DFT results

Calculations on monoclinic Ag2SbTe2Se (space group #8) with r2SCAN yield a density of states N(E) averaged over approximately E_F ± 0.4 eV of 0.581 states/eV per atom.

With HISS, we obtain for neutral V_Al in trigonal Sr3NiAl3Ge2 (space group #157) (27-atom supercell) a density of states N(E) averaged over approximately E_F ± 0.4 eV of 0.329 states/eV per atom.

With r2SCAN+SOC, we obtain for rhombohedral Zr3O (space group #167) a density of states N(E) averaged over approximately E_F ± 0.4 eV of 0.523 states/eV per atom.

Calculations on neutral V_Al (site 3 of 3) in orthorhombic Ni6GaAl5 (space group #65) (36-atom supercell) with optPBE-vdW yield a density of states N(E) averaged over approximately E_F ± 0.4 eV of 0.491 states/eV per atom.